DFT results

SrCaMg4P2As2 [Cm, monoclinic]; GGA-PBEsol; mean atomic volume: 23 Å³ per atom